Computed values

r2SCAN predicts that ScTiGe (I4/mmm) (no spin) has a shear modulus of 54.3 GPa and a Young's modulus of 138 GPa.
HSE06 gives Hf2O7Sr3 (Ccce, No. 68) a theoretical band gap of 5.7 eV.
r2SCAN+rVV10 predicts that Cs2WS4 (Pnma) has a net magnetic moment of 0.0 μB/atom.
RPBE gives Ac3I3Sn (I4132, No. 214) (compare: elements) a volume in RPBE of 46.25 Å³ per atom and a formation energy in RPBE of -1.144 eV per atom.